In₂PdGd [Cmcm]; r²SCAN; saturation magnetisation μ_0M_s: 0.97 T; electron spin polarisation at εF: -31 %